When Mn (Fm-3m) is calculated with GGA-PBE (remark: doubtful: it includes the strain energy of another functional's geometry), the energy relative to the P4132 structure is 32.94 meV/atom.